Calculated properties

1. K2GeF6 in P63mc: r2SCAN+U ΔSCF, scaled to measurement estimated lowest Eu²⁺ 4f→5d absorption energy 3.83 eV
2. K$_{4}$CaC$_{3}$N$_{6}$ in R$\bar{3}$m, No. 166: r2SCAN+U ΔSCF, scaled to measurement estimated lowest Eu²⁺ 4f→5d absorption energy 2.66 eV
3. strontium thioaluminate in Cccm, No. 66: r2SCAN+U ΔSCF, scaled to measurement estimated lowest Eu²⁺ 4f→5d absorption energy 2.82 eV
4. BaCaSiS4 in Pnma: r2SCAN+U ΔSCF, scaled to measurement estimated lowest Eu²⁺ 4f→5d absorption energy 2.79 eV
5. hexagonal potassium hexafluorosilicate: r2SCAN+U ΔSCF, scaled to measurement estimated lowest Eu²⁺ 4f→5d absorption energy 3.87 eV